Computed values

Formula & Space group & Case & Method & Calculated E_gap [eV] \\
\hline
KRbSe2O8F2 & P1 & - & r2SCAN0 & 6.49 \\
Mg2Rh & #63 & - & PBEsol & 0.00 \\
SrPt2CuSi2 & #164 & (10-10) surface plane, 3.6 Å thick film & HSEsol & 0.00 \\
Ca2Cu2Ga & - & thin film exposing the (100) face, ~8 Å thick, outermost Ca replaced by Cd & PBEsol & 0.00 \\
Mg2Sc2Ag3 & #166 & (0001) surface plane, 21.3 Å thick film & r2SCAN+SOC & 0.00 \\
Mg3BeTe4 & #215 & - & HSE06@PBE & 3.18 \\
CsMgInAs2 & #12 & (010) surface plane, 8.8 Å thick film & N12-SX & 1.21 \\
BaHfP2 & #166 & - & PBEsol & 0.00 \\
HgCd2 & I4/mmm & (001) surface, 8.7 Å film & r2SCAN & 0.00 \\
TaMn4Al3 & #123 & (110) surface plane, 8.5 Å thick film & HISS & 0.00 \\
Fe3Ni & R-3m & (0001) surface, 5.7 Å film & r2SCAN & 0.00 \\
MoIr3Al2 & #123 & - & HSE06 & 0.00 \\